PET-OMAD, anharmonic (SCPH), on a structure that the potential relaxed and DFT didn't gives trigonal CsO$_4$SnV [P3m1] (temperature: 300) a lowest static mode wavenumber in the superlattice at 300 K from SCPH using a machine-learned force field of -6 cm⁻¹, a lowest cell-doubling ω$_{static}$ (SCPH, 300 K, MLIP) of -6 cm⁻¹, a static frequency of the lowest-lying zone-centre optic mode, provided it is polar, at 300 K by SCPH with a machine-learning interatomic potential of 41 cm⁻¹, a degree of anharmonicity at 300 K with zero-point vibrations included (SCPH, ML potential) of 0.69, a vibrational free energy at 300 K from SCPH with a machine-learned potential of -0.1 meV per atom and a σ^A (300 K, SCPH, MLIP, no zero-point motion) of 0.84.
r2SCAN gives orthorhombic Br$_3$Li$_2$Na [Cmc2$_1$] a formation energy from the elements of -1.73 eV/atom.